{"compound": "Al₅N₂As₂Sb", "space_group": "Cm, #8", "method": "DFT-r2SCAN", "E_f [eV/atom]": -0.59}
{"compound": "Pb₂Sn₂S₃Se", "space_group": "R3̄m, #166", "method": "DFT-HSE06", "remark": "doubtful: it includes the strain energy of another functional's geometry", "E_f [eV/atom]": -0.45}
{"compound": "CsIF2", "space_group": "P63/mmc", "method": "PET-MAD-S 1.6 (machine-learned potential)", "E_f [eV/atom]": -2.10}
{"compound": "Cs₂Lu₂Bi₂S", "space_group": "I4/mmm, #139", "method": "DFT-HSE06", "remark": "doubtful: it includes the strain energy of another functional's geometry", "E_f [eV/atom]": -1.14}
{"compound": "Fe5CoAl2", "space_group": "Pbam", "method": "DFT-r2SCAN", "E_f [eV/atom]": -0.21}
{"compound": "Pb₄CdS₅", "space_group": "I4, #79", "method": "WC", "remark": "doubtful: it includes the strain energy of another functional's geometry", "E_f [eV/atom]": -0.54}
{"compound": "KMg₂F₅", "space_group": "Immm, #71", "method": "PET-MAD-S 1.6 (machine-learned potential)", "E_f [eV/atom]": -3.57}
{"compound": "Mn₂Ni₃AlS₈", "space_group": "R3̄m, #166", "method": "DFT-HSE06", "E_f [eV/atom]": -0.76}
{"compound": "TiMo₂Ge₂", "space_group": "P4/mbm, #127", "method": "DFT-r2SCAN", "E_f [eV/atom]": -0.21}
{"compound": "RuCu₄Al₅", "space_group": "C2/m, #12", "method": "DFT-HSE06", "E_f [eV/atom]": -0.30}
{"compound": "Th₂FeSnN₂As₂", "space_group": "P4̄m2, #115", "method": "DFT-r2SCAN", "E_f [eV/atom]": -1.06}
{"compound": "TaNi7", "space_group": "Fm-3m", "method": "mBEEF", "E_f [eV/atom]": -0.10}
{"compound": "NiZnAs", "space_group": "F4̄3m, #216", "method": "PET-OMat-S (machine-learned potential)", "E_f [eV/atom]": -0.23}
{"compound": "SmInTe2", "space_group": "R-3m", "method": "DFT-PBEsol", "E_f [eV/atom]": -0.89}
{"compound": "cadmium germanium phosphide (CdGeP₂)", "space_group": "Cm, #8", "method": "r2SCAN-L", "remark": "doubtful: it includes the strain energy of another functional's geometry", "E_f [eV/atom]": 0.01, "observed": "CdGeP2 (I-42d): formation enthalpy = -97.2 kJ/mol, or -0.252 eV/atom"}
{"compound": "Zr₂S₂TeSe", "space_group": "Pmc2₁, #26", "method": "rev-vdW-DF2", "E_f [eV/atom]": -1.40}
{"compound": "Y2ZnSnO6", "space_group": "C2/m", "method": "DFT-PBEsol", "E_f [eV/atom]": -2.59}
{"compound": "Cd₂MgWO₆", "space_group": "P2₁/c, #14", "method": "DFT-r2SCAN", "E_f [eV/atom]": -2.10}
{"compound": "FeGe₄O₄", "space_group": "Ibam, #72", "method": "r2SCAN+rVV10", "E_f [eV/atom]": -0.80}
{"compound": "MgNiSn2O6", "space_group": "R3", "method": "r2SCAN+rVV10", "remark": "doubtful: it includes the strain energy of another functional's geometry", "E_f [eV/atom]": -1.99}
{"compound": "HfPt3Se6Te2", "space_group": "P3m1", "method": "HSE06+D3(BJ)", "remark": "doubtful: it includes the strain energy of another functional's geometry", "E_f [eV/atom]": -0.70}
{"compound": "NbCu₃", "space_group": "Fm3̄m, #225", "method": "RPA@r2SCAN", "E_f [eV/atom]": 0.09}
{"compound": "Bi4GeSe3", "space_group": "P2/c", "method": "DFT-r2SCAN", "E_f [eV/atom]": -0.08}
{"compound": "MoWCu₂Rh₂", "space_group": "Imm2, #44", "method": "r2SCAN+SOC", "E_f [eV/atom]": 0.21}